At the transition-state theory on RPBE//r2SCAN+rVV10 level, the reaction O-Ti(C5H5)(NMe2)2* + O3 → O-Ti(NMe2)2(C5H5O3)* (oxidant's insertion; following O-H* + TiCp(NMe2)3 → O-Ti(C5H5)(NMe2)2* + HNMe2; the grafted Ti is bonded to one O of the surface) on SiO2(101) surface (α-cristobalite) bearing 4.9 OH/nm² as single silanols (1.63 nm² cell) (remark: not checked against measurements; a higher saddle may lie on the way; one determinant describes ozone poorly) shows a log10 of the reaction rate per free site in s⁻¹ from the gas at 1 Torr and 200 °C of -2.9, a log10 of the reaction rate per free site in s⁻¹ from the gas at 1 Torr and 300 °C of -2.1 and a log10 of the reaction rate per free site in s⁻¹ from the gas at 1 Torr and 400 °C of -1.6.